Calculations on Hf2Zr6N (P-3m1, No. 164) with r2SCAN meta-GGA yield a volume of 20.8 Å³/atom. With r2SCAN meta-GGA, we obtain for Ba15V32Sb2O83(SeO3)15 (P1) a volume of 14.2 Å³/atom.